Computed values

tetragonal TiTaCu₂Si₄ in P4mm, #99; r²SCAN; volume per atom: 14 Å³ per atom
orthorhombic KMoSbO₆ in Ima2, #46; r2SCAN shifted to the HSE06 gap; long-wavelength refractive index: 1.95; optical dielectric constant: 3.79; n(589 nm): 2.01; Δn (long-wavelength limit): 0.032; birefringence at 589 nm: 0.048; Abbe number: 19
trigonal Ca₂PdGa₆ in P3̄m1, #164; r²SCAN; plasma frequency ωp: 5.21 eV; RMS Fermi velocity: 6.95 ×10⁵ m/s; figure of merit ρ0λ: 13.3 ×10⁻¹⁶ Ω m²; lowest free-carrier plasma energy: 5.05 eV; maximum Drude plasma frequency: 5.28 eV; resistivity scaling figure of merit ρλ for the best axis: 12.9 ×10⁻¹⁶ Ω m²
AgMn3I8 in C2/m; r2SCAN+U+rVV10; Ag 4d partial density of states at the Fermi level per eV per Ag atom: 0.61; Mn 3d partial density of states at the Fermi level per eV per Mn atom: 0.034; I 5p partial density of states at the Fermi level per eV per I atom: 0.45
monoclinic Sr₃MoO₆ in C2/m, #12; r²SCAN; energy separation between the two highest valence bands: 0.11 eV
Ba2IrF8 in C2/m; HSE06; calculated direct band gap: 2.19 eV
monoclinic Ca₂BiIrO₆ in P2₁/c, #14; r²SCAN; max. atomic-sphere spin moment ms: 0.75 μ_B; average spin splitting in the highest 1 eV of occupied states: 0.060 eV; average spin splitting within 1 eV above the conduction band minimum: 0.059 eV; highest degree of spin polarisation of an electric current: 31 %; stabilization energy of the best altermagnetic state over the best competing magnetic state: 13 meV per magnetic atom
orthorhombic Sc₂MgNi₂ in Immm, #71; r²SCAN; spectral width of the indefinite-permittivity range: 0.00 eV; ⟨ε2^inter⟩ (800–2500 nm): 31
Sr6Ga2RuO12 in C2/m; r²SCAN; electron DOS mass mde: 5.9 m₀; Nc at room temperature: 3.6e+20 cm⁻³; energy separation to the next conduction band of the same spin: 0.67 eV; mh*: 16 m₀; DOS effective mass m*_DOS (holes): 16 m₀; Nv at room temperature: 1.6e+21 cm⁻³
orthorhombic TaNb₁₄Pd in Cmmm, #65; r²SCAN; mean Bader charge on tantalum atoms: -0.11 e; mean Bader charge on niobium atoms: 0.10 e; mean Bader charge on palladium atoms: -1.34 e
monoclinic KTlAgCl₆ in C2, #5; r2SCAN+rVV10; ΔE to next VB (same spin): 0.22 eV
rhombohedral YZr₆Sn₄ in R3̄m, #166; r²SCAN; lightness (L*): 74; CIE 1976 a* coordinate: 0.00; CIELAB b* (+ yellow, − blue): 3; chroma in the CIE L*a*b* colour space: 3
monoclinic Rb₂GeOSeS in C2/m, #12; r2SCAN+rVV10; volume per atom: 28 Å³ per atom
Mg3Au4Al4 in Immm; r²SCAN; formation energy from the elements: -0.5 eV per atom
La4Cu3Ag in Pmm2; r²SCAN; Ag 4d orbital occupancy per atom: 9.7; Ag 4d-band center vs. EF (occupied states): -5.47 eV
triclinic C₁₅H₁₉BBr₂Fe in P1̄, #2; r2SCAN + spin-orbit coupling; valence-band spin splitting Δv: 0.00 meV; spin-splitting coefficient αVB: 0.00 eV Å; conduction-band spin splitting: 0.00 meV; spin-splitting coefficient αCB: 0.00 eV Å
monoclinic CsPaGeO₅ in C2/c, #15; r2SCAN shifted to the HSE06 gap; energy at which direct absorption first reaches 1 per micrometre: 5.37 eV; calculated onset–gap separation (E_onset − E_gap): 0.35 eV; energy at which direct absorption first reaches 10 per micrometre: 5.64 eV; absorption coefficient at 589 nm from direct transitions: 0.00 per μm; ideal solar cell efficiency for a 0.5 μm thick absorber with direct absorption only: 0.0 %
Ca2SnP in Cmcm; r2SCAN+rVV10; elastic constant C11: 64.6 GPa; elastic constant C12: 27.2 GPa; elastic constant C13: 19.5 GPa; elastic constant C22: 63.6 GPa; elastic constant C23: 20.9 GPa; elastic constant C33: 100 GPa
orthorhombic MnAmS₃ in Pnma, #62; r²SCAN; calculated energy gap Eg in the insulating spin channel: 0.78 eV
cubic MgTi₄O₈ in F4̄3m, #216; r2SCAN+U; shear modulus μ: 63.5 GPa; Young modulus: 163 GPa; ν: 0.29; crystallographic density Dx: 3.74 g/cm³; bulk modulus under hydrostatic loading: 127 GPa; elastic anisotropy index Aᵁ: 0.34
monoclinic La₅O₄(TeO₃)₂Br₃ in C2/m, #12; r²SCAN; mean Bader basin volume V_Bader of La: 19.2 Å3; mean Bader basin volume V_Bader of Te: 19.5 Å3; mean Bader basin volume V_Bader of Br: 37.8 Å3; mean Bader basin volume V_Bader of O: 14.7 Å3
D019 Fe3Ga in P63/mmc; r²SCAN; Fe 3d orbital occupancy per atom: 6.8; Fe 3d-band center vs. EF (occupied states): -2.58 eV; Ga 4s orbital occupancy per atom: 1.3; Ga 4s-band center vs. EF (occupied states): -7.49 eV; Ga 4p orbital occupancy per atom: 2.8; Ga 4p-band center vs. EF (occupied states): -3.77 eV
tetragonal CsRb₂TeF in P4/mmm, #123; r2SCAN+rVV10; energy separation between the two highest valence bands: 0.00 eV
tetragonal EuZn₂Sn₂ in P4/nmm, #129; r²SCAN; absolute local spin moment on Eu including SOC: 6.88 μ_B
triclinic Sr₆Cr₂RuO₁₂ in P1̄, #2; r2SCAN+U; electron DOS mass mde: 7.9 m₀; Nc at room temperature: 5.6e+20 cm⁻³; energy separation to the next conduction band of the same spin: 0.76 eV; spin splitting between the conduction band edges: 2.06 eV; mh*: 3.4 m₀; DOS effective mass m*_DOS (holes): 2.1 m₀
Zn2InGa3 in C2/m; r²SCAN; electric field gradient Vzz at In: -12.1 ×10²¹ V/m²; EFG asymmetry (In): 0.61; magnitude of the In quadrupole coupling constant: 226 MHz; highest ν_NQR(In): 36.5 MHz
monoclinic TcIBr₃ in Cc, #9; r2SCAN+rVV10; Tc 4d orbital occupancy per atom: 5.5; normalized first moment of the occupied Tc 4d projected density of states about the VBM: -2.89 eV; I 5p orbital occupancy per atom: 5.1; normalized first moment of the occupied I 5p projected density of states about the VBM: -1.50 eV; Br 4p orbital occupancy per atom: 5.2; normalized first moment of the occupied Br 4p projected density of states about the VBM: -2.70 eV
Sc4TiPt5 in P4/mmm; r²SCAN; ε′(633 nm): -6.9; ε2 at 633 nm: 7.4
tetragonal TiMn₂Co₅ in I4/mmm, #139; r²SCAN; log-log slope of magnetic moment versus volume: 0.98; bulk modulus under hydrostatic loading: 152 GPa
hexagonal CaPd₆Sn in P6̄m2, #187; r²SCAN; small-sphere absorption in water over the 400–700 nm range: 22 μm²/μm³; small-sphere absorption in water over the 700–1350 nm range: 4.5 μm²/μm³
NiMn3Cr2(PO4)6 in P1; r2SCAN+U; mh* at 5° from [111̄]: 2.0 m₀; mh* at 7° from [11̄1̄]: 3.9 m₀; mh* at 8° from [11̄1]: 6.0 m₀
rhombohedral Sr₃BiRhO₆ in R3̄c, #167; r²SCAN; O 2p orbital occupancy per atom: 5.1; normalized first moment of the occupied O 2p projected density of states about the VBM: -3.33 eV